First-principles data

With HSE06+D3(BJ), we obtain for Se-site P (P_Se) (site 7 of 8) in Hf1 Se8 Ti1 Zr2 [P3m1] (1/32 substitution) (remark: doubtful: it includes the strain energy of another functional's geometry) a substitution energy of 2.3 eV. With GGA-PBEsol, we obtain for Zr substituting for Ca in CaCuO2 [P4/mmm] (1 in 8) (remark: doubtful) a substitution energy of -1.9 eV. Calculations on Hf-site Ti (Ti_Hf) (next to 4 Se and 2 Te) in Hf3 Se5 Te3 Zr1 [P1] (1/6 substitution) with HSE06+D3(BJ) yield a substitution energy of 0.8 eV. With r²SCAN, we obtain for In-site Tl (Tl_In) (5-fold site) in Au2 Ca1 In2 [P-1] (1/12 substitution) a substitution energy of 0.6 eV. With PET-OMat-S (machine-learned potential), we obtain for Ta-site Ru (Ru_Ta) (6-fold site) in epsilon-TaN [P-62m] (1/18 substitution) a substitution energy of 3.9 eV. With MACE-MPA-0 (machine-learned potential), we obtain for Ge-site Co (Co_Ge) (4-fold site) in Ge3 N4 [I4₁/amd] (1/12 substitution) a substitution energy of 1.8 eV. With optB88-vdW, we obtain for Co-site Ru (Ru_Co) in Al3 Co2 Pt1 Zr3 [P-62m] (1/6 substitution) (remark: doubtful: it includes the strain energy of another functional's geometry) a substitution energy of -0.1 eV. Calculations on Bi-site Cd (Cd_Bi) (site 1 of 2) in Bi2 In1 Sb3 Te9 [P3m1] (1/6 substitution) with SevenNet-l3i5+D3(BJ) (machine-learned potential) yield a substitution energy of 0.0 eV.